First-principles data

Formula, Symmetry, Functional, Result
Ag8Au2Sn, C2/m, DFT (r2SCAN), mean Bader charge (Ag) 0.04 e; mean Bader charge (Au) -0.32 e; mean Bader charge (Sn) 0.31 e
Rb2ThI5Cl, I4mm, r2SCAN+rVV10, energy above hull 42 meV/atom; cohesive energy 3.54 eV/atom; density 4.48 g/cm³; formation energy with spin-orbit coupling -1.690 eV/atom
ZrIr2Zn, Fm-3m, DFT (r2SCAN), "electrons per atom (filled shells, Zr 4d) 3.1; band centre from the Fermi level (filled shells, Zr 4d) -3.70 eV; electrons per atom (filled shells, Ir 5d) 8.1; band centre from the Fermi level (filled shells, Ir 5d) -3.28 eV; electrons per atom (filled shells, Zn 3d) 10; band centre from the Fermi level (filled shells, Zn 3d) -7.45 eV"
szaibelyite (Mg2[B2O4(OH)](OH)), -, r2SCAN + SOC, valence spin splitting 0.00 meV; valence spin splitting coefficient α 0.00 eV Å; conduction spin splitting 0.00 meV; conduction spin splitting coefficient α 0.00 eV Å